Calculated properties

Crystal & Space group & Functional & Mean atomic volume [A^3/atom] \\
\hline
Cr2Mn3SiC & #227 & r2SCAN & 11.9 \\